rhombohedral CdAlSbTe (R3m), temperature: 600, bands: hse06, doping: 20 by Boltzmann transport at a constant relaxation time (r2SCAN's bands fitted to HSE06's, with spin-orbit coupling) -> thermopower at 600 K for electron doping of 10²⁰ cm⁻³ within the constant scattering time approximation -148 μV/K, conductivity effective mass at an electron concentration of 10²⁰ cm⁻³ and 600 K 0.22 m₀, n-type Nv*K* at 600 K and a carrier density of 10²⁰ cm⁻³ 4.9, (S²σ)_max for electron doping (CRTA, τ = 10 fs, T = 600 K) 39.4 μW/(cm K²), peak thermoelectric power factor (PF) for electrons along the most favorable axis at 600 K with a constant relaxation time of 10 fs 51.4 μW/(cm K²), peak σS² along the most favorable axis relative to σS² along the least favorable axis at equal n-type doping (600 K) 3.1